Computed values

Task: estimate the DFT-PBEsol result for the (10-10) surface of YNi2Ge [P63/mmc] (7.0 Å film).
Answer: surface energy 2.02 J/m²